[DFT-HSE06] Ba2PbSnSe3S in Pm: calculated VBM–CBM gap = 2.0 eV
[DFT (LDA)] In2Ga2AsSb3 in Pm (remark: doubtful: it includes the strain energy of another functional's geometry): formation energy from the elements = -0.1 eV/atom
[WC] CuNbNi₂ in No. 123: calculated VBM–CBM gap = 0.0 eV
[r²SCAN+D3(BJ)-ATM] Al₂SeSn in No. 122, +3% biaxial strain in the (110) plane (remark: without LO-TO splitting): ω_max(Γ) = 340 cm^-1